Simulation summary

Crystal & Theory & E$_c$(GaSb0.625As0.375) - E$_c$(In0.5Ga0.5As0.9375Sb0.0625) [eV] & E$_v$(In0.5Ga0.5As0.9375Sb0.0625) - E$_v$(GaSb0.625As0.375) [eV] & Theoretical band gap E$_g$ of In$_{0.5}$Ga$_{0.5}$As$_{0.9375}$Sb$_{0.0625}$ [eV] & Theoretical band gap E$_g$ of GaSb0.625As0.375 [eV] \\
\hline
In$_{0.5}$Ga$_{0.5}$As$_{0.9375}$Sb$_{0.0625}$/GaSb$_{0.625}$As$_{0.375}$ heterojunction, coherently strained to (001)-oriented InP & HSE06 + spin-orbit coupling & 0.496 & -0.411 & 0.562 & 0.648 \\